{"formula": "SrPdAgAs2(100) surface", "sg": "#129", "case": "4.4 Å thick film", "xc": "MS-B86bl", "calculated band gap [eV]": 0.00}
{"formula": "distrontium stannate", "sg": "#64", "xc": "r2SCAN meta-GGA", "hole mass (harmonic mean over directions) [m_e]": 2.196}
{"formula": "Y2PdCuAl4", "sg": "#38", "xc": "DFT (PBEsol)", "remark": "without LO-TO splitting", "highest zone-center phonon [cm-1]": 362}
{"formula": "La2Zr2O7", "sg": "Fd-3m", "xc": "DFT (PBEsol)", "calculated widest gap near the Fermi level [eV]": 3.862, "calculated gap between filled and empty levels [eV]": 3.862}
{"formula": "ScInZnSe3(010) surface", "sg": "#11", "case": "3.9 Å thick film", "xc": "HSEsol", "remark": "doubtful: it includes the strain energy of another functional's geometry", "surface energy [J/m2]": 0.38}
{"formula": "hexagonal lanthanum(III) oxide(10-11) surface", "case": "11.8 Å thick film", "experimental value": "bulk La2O3 (P-3m1): band gap 5.5 eV", "xc": "HSE06 hybrid DFT", "calculated band gap [eV]": 1.89}
{"formula": "Ca3NiIn3Ge2(10-10) surface", "sg": "#189", "case": "6.3 Å thick film", "xc": "r²SCAN+rVV10", "work function [eV]": 3.60}
{"formula": "Sc3Fe8Ga", "sg": "#8", "case": "Co dopant on a Fe site (Co_Fe) (site 1 of 4), 1 of 24 replaced", "xc": "r2SCAN meta-GGA", "lattice constant a [Å]": 8.558, "lattice constant b [Å]": 4.940, "lattice constant c [Å]": 8.534, "mean distance from the doped site to its 6 nearest neighbours [Å]": 2.443, "change in volume per atom [%]": -0.302}
{"formula": "Hf3PtCu2Zn3", "sg": "#157", "case": "neutral Cu-on-Hf antisite (Cu_Hf), 27-atom simulation cell, with respect to the elemental phases", "xc": "DFT (PBEsol)", "formation energy [eV]": 1.72}
{"formula": "ZnPbTi4N2", "sg": "#187", "xc": "r2SCAN meta-GGA", "density of states within about 0.4 eV of the Fermi level [states/eV per atom]": 0.558}
{"formula": "BaCuAgO2", "sg": "C2/c", "xc": "PBEsol+D3(BJ)", "electron effective mass [m_e]": 0.50}
{"formula": "lithium ozonide(010) surface", "sg": "#44", "case": "12.4 Å thick film", "xc": "r2SCAN meta-GGA", "mean distance to the nearest neighbour [Å]": 1.507, "distance between the film's outermost nuclei [Å]": 11.95, "shortest distance between two atoms [Å]": 1.304}
{"formula": "B1 lead sulphide", "case": "Y dopant on a Pb site (Y_Pb), 1 of 16 replaced", "xc": "PET-OMat-S (machine-learned potential)", "substitution energy [eV]": -3.35}
{"formula": "Sb2Te5", "case": "neutral Sb-on-Te antisite (Sb_Te) (4-fold site) in a sheet, 35-atom supercell", "xc": "DFT-LDA", "work function [eV]": 5.05}
{"formula": "AuInBi(11-20) surface", "sg": "#156", "case": "7.0 Å thick film", "xc": "HSE06 hybrid DFT", "remark": "doubtful: it includes the strain energy of another functional's geometry", "surface energy [J/m2]": 0.51}
{"formula": "ullmannite-type IrBiS", "xc": "MS2", "remark": "doubtful: it includes the strain energy of another functional's geometry", "formation energy [eV/atom]": -0.22}
{"formula": "Mg2Ir3Zn3", "sg": "#38", "xc": "DFT (PBEsol)", "elastic Debye temperature [K]": 319.5}
{"formula": "Sr2YAsO6", "sg": "#148", "case": "neutral O vacancy (V_O), 30-atom supercell", "xc": "M11", "calculated widest gap near the Fermi level [eV]": 8.527, "calculated gap between filled and empty levels [eV]": 8.527}
{"formula": "LiCd2AlSe4", "sg": "#82", "case": "neutral Li-on-Cd antisite (Li_Cd) (site 2 of 2), 40-atom supercell", "xc": "MVS", "calculated widest gap near the Fermi level [eV]": 3.140, "calculated gap between filled and empty levels [eV]": 0.000}
{"formula": "Cu7Al6", "sg": "#166", "xc": "HSE06 hybrid DFT", "remark": "doubtful", "density of states within about 0.4 eV of the Fermi level [states/eV per atom]": 0.255}
{"formula": "CsCl-type cobalt monoaluminide", "case": "Pb dopant on an Al site (Pb_Al), 1 of 16 replaced", "xc": "r2SCAN meta-GGA", "density of states within about 0.4 eV of the Fermi level [states/eV per atom]": 0.556}
{"formula": "W7Ag", "sg": "Cmmm", "case": "(010) surface, 11.1 Å film", "xc": "DFT (PBEsol)", "density of states within about 0.2 eV of the Fermi level [states/eV per atom]": 0.730}
{"formula": "Y2PdGe2", "sg": "#127", "xc": "r2SCAN meta-GGA", "lattice constant a [Å]": 6.873, "lattice constant c [Å]": 4.367, "density [g/cm³]": 6.915, "mean distance to the nearest neighbour [Å]": 2.733, "shortest distance between two atoms [Å]": 2.622}
{"formula": "Li6TaBiO8", "sg": "#42", "xc": "HSE06 hybrid DFT", "density [g/cm³]": 5.967, "mean distance to the nearest neighbour [Å]": 1.982, "lattice constant a [Å]": 12.02, "lattice constant b [Å]": 12.14, "lattice constant c [Å]": 8.536, "mean distance from Bi to its 6 nearest neighbours [Å]": 2.096}